Calculated properties

## dissociative ionization of gas-phase LaI2(OH) by electron impact to give LaI(OH)⁺ + I + 2e⁻
PBE0-D3(BJ)//ωB97X-D3(BJ) results
remark: not checked against measurements
thermochemical threshold energy at 0 K: 9.37 eV

## reaction C2H3Cl(g) + e⁻ → CHClCH⁺(g, rearranged) + H⁻(g) + e⁻, parent molecule: chloroethylene
CCSD(T)//ωB97X-D3(BJ) results
remark: not checked against measurements
thermochemical threshold energy at 0 K: 12.08 eV

## gas-phase dissociative electron attachment e⁻ + SnF4(NHMe2) → SnF3(NHMe2)⁻ (as loosely held pieces) + F
B2GP-PLYP-D3(BJ)//ωB97X-D3(BJ) results
remark: not checked against measurements
thermochemical threshold energy at 0 K: 1.40 eV

## dissociation of an isolated RuOF2 molecule into RuOF and F⁻ upon capture of a free electron
ωB97M-V//ωB97X-D3(BJ) results
remark: not checked against measurements; a ground state's spin is unsure
thermochemical threshold energy at 0 K: 0.80 eV

## reaction AsH2(SiH3)(g) + e⁻ → AsH(SiH3)⁻(g) + H(g)
r2SCAN-D4//ωB97X-D3(BJ) results
remark: not checked against measurements
thermochemical threshold energy at 0 K: 1.32 eV

## gas-phase dissociative ionization e⁻ + SiMe2(OEt) → SiMe2⁺ + OEt + 2 e⁻
B2GP-PLYP-D3(BJ)//ωB97X-D3(BJ) results
remark: not checked against measurements; a structure keeps a stray imaginary mode
thermochemical threshold energy at 0 K: 11.46 eV

## gas-phase dissociative ionization e⁻ + YMe2 → YMe⁺ + CH3 + 2 e⁻
r2SCAN-D4//ωB97X-D3(BJ) results
remark: not checked against measurements
thermochemical threshold energy at 0 K: 8.43 eV

## reaction NbO(OH)(g) + e⁻ → Nb(OH)⁻(g) + O(g)
r2SCAN-D4//ωB97X-D3(BJ) results
remark: not checked against measurements
thermochemical threshold energy at 0 K: 7.00 eV

## the gas-phase ion-pair formation e⁻ + SnOCl → SnO⁺ + Cl⁻ + e⁻
B2GP-PLYP-D3(BJ)//ωB97X-D3(BJ) results
remark: not checked against measurements
thermochemical threshold energy at 0 K: 7.90 eV

## reaction Al(NCO)3(g) + e⁻ → Al(NCO)2(g) + NCO⁺(g) + 2e⁻
B2GP-PLYP-D3(BJ)//ωB97X-D3(BJ) results
remark: not checked against measurements
thermochemical threshold energy at 0 K: 17.12 eV

## gas-phase dissociative electron attachment e⁻ + SiF3(OiPr) → SiF3 + OiPr⁻
r2SCAN-D4//ωB97X-D3(BJ) results
remark: not checked against measurements
thermochemical threshold energy at 0 K: 3.48 eV

## dissociation of an isolated SiClI molecule into SiCl and I⁻ upon capture of a free electron
PBE0-D3(BJ)//ωB97X-D3(BJ) results
remark: not checked against measurements
thermochemical threshold energy at 0 K: 0.01 eV

## gas-phase dissociative ionization e⁻ + PH2(SMe) → PH2⁺ + SMe + 2 e⁻
PBE0-D3(BJ)//ωB97X-D3(BJ) results
remark: not checked against measurements
thermochemical threshold energy at 0 K: 12.68 eV

## gas-phase dissociative ionization e⁻ + SiCl2(NMe3) → SiCl2 + NMe3⁺ + 2 e⁻
PBE0-D3(BJ)//ωB97X-D3(BJ) results
remark: not checked against measurements
thermochemical threshold energy at 0 K: 8.77 eV

## gas-phase dissociative ionization e⁻ + Ga(CH2SiMe3)Cl2 → GaCl2⁺ + CH2SiMe3 + 2 e⁻
B2GP-PLYP-D3(BJ)//ωB97X-D3(BJ) results
remark: not checked against measurements
thermochemical threshold energy at 0 K: 11.43 eV

## gas-phase dissociative electron attachment e⁻ + GaCl2(NMe2) → GaCl(NMe2)⁻ + Cl
ωB97M-V//ωB97X-D3(BJ) results
remark: not checked against measurements
thermochemical threshold energy at 0 K: 1.96 eV

## gas-phase dissociative electron attachment e⁻ + Mo(CO)(CNMe) → Mo(CO)⁻ + CNMe, CNMe: methyl isocyanide
PBE0-D3(BJ)//ωB97X-D3(BJ) results
remark: not checked against measurements; a ground state's spin is unsure
thermochemical threshold energy at 0 K: 1.11 eV

## the gas-phase dissociative electron attachment e⁻ + WOBr3 → WOBr2⁻ + Br
B2GP-PLYP-D3(BJ)//ωB97X-D3(BJ) results
remark: not checked against measurements
thermochemical threshold energy at 0 K: 1.36 eV

## dissociation of an isolated GeH3(CF3) molecule into GeH2(CF3) and H⁻ upon capture of a free electron
PBE0-D3(BJ)//ωB97X-D3(BJ) results
remark: not checked against measurements
thermochemical threshold energy at 0 K: 2.91 eV

## gas-phase dissociative electron attachment e⁻ + Al(EtCp)Me2 → Al(EtCp)Me⁻ (rearranged) + CH3
B2GP-PLYP-D3(BJ)//ωB97X-D3(BJ) results
remark: not checked against measurements
thermochemical threshold energy at 0 K: 2.17 eV

## the gas-phase dissociative ionization e⁻ + CoBr(CO) → CoBr⁺ + CO + 2 e⁻
PBE0-D3(BJ)//ωB97X-D3(BJ) results
remark: not checked against measurements
thermochemical threshold energy at 0 K: 10.36 eV

## ionizing collision of an electron with a free CoClBr molecule producing CoCl + Br⁺ + 2e
PBE0-D3(BJ)//ωB97X-D3(BJ) results
remark: not checked against measurements
thermochemical threshold energy at 0 K: 15.45 eV

## gas-phase dissociative ionization e⁻ + InMe(NH3) → InMe + NH3⁺ + 2 e⁻
PBE0-D3(BJ)//ωB97X-D3(BJ) results
remark: not checked against measurements
thermochemical threshold energy at 0 K: 10.35 eV

## reaction Ni(CO)3(PH3)(g) + e⁻ → Ni(CO)2(PH3)(g) + CO⁺(g) + 2e⁻
ωB97M-V//ωB97X-D3(BJ) results
remark: not checked against measurements
thermochemical threshold energy at 0 K: 15.27 eV

## the gas-phase dissociative ionization e⁻ + FeCpH(CO)2 → FeCpH(CO)⁺ (rearranged) + CO + 2 e⁻
ωB97M-V//ωB97X-D3(BJ) results
remark: not checked against measurements
thermochemical threshold energy at 0 K: 8.38 eV

## gas-phase dissociative electron attachment e⁻ + RhCp(CO)(py) → RhCp(CO)⁻ + pyridine, py: pyridine
r2SCAN-D4//ωB97X-D3(BJ) results
remark: not checked against measurements
thermochemical threshold energy at 0 K: -0.02 eV

## Br⁻ formation from gaseous CFBr by electron-induced ion-pair dissociation, leaving CF⁺
PBE0-D3(BJ)//ωB97X-D3(BJ) results
remark: not checked against measurements
thermochemical threshold energy at 0 K: 8.89 eV

## dissociative ionization of gas-phase SiBr4 by electron impact to give SiBr3⁺ + Br + 2e⁻
B2GP-PLYP-D3(BJ)//ωB97X-D3(BJ) results
remark: not checked against measurements
thermochemical threshold energy at 0 K: 11.28 eV

## reaction WOF2(g) + e⁻ → WOF⁻(g) + F(g)
B2GP-PLYP-D3(BJ)//ωB97X-D3(BJ) results
remark: not checked against measurements; a ground state's spin is unsure
thermochemical threshold energy at 0 K: 4.40 eV

## the gas-phase dissociative ionization e⁻ + HfF(NMe2)2 → HfF(NMe2)⁺ + NMe2 + 2 e⁻
PBE0-D3(BJ)//ωB97X-D3(BJ) results
remark: not checked against measurements
thermochemical threshold energy at 0 K: 10.20 eV

## dissociative ionization of gas-phase IrH2F2 by electron impact to give IrHF2⁺ + H + 2e⁻
B2GP-PLYP-D3(BJ)//ωB97X-D3(BJ) results
remark: not checked against measurements
thermochemical threshold energy at 0 K: 12.92 eV

## ionizing collision of an electron with a free SnF2(OH) molecule producing SnF(OH) + F⁺ + 2e
PBE0-D3(BJ)//ωB97X-D3(BJ) results
remark: not checked against measurements
thermochemical threshold energy at 0 K: 20.11 eV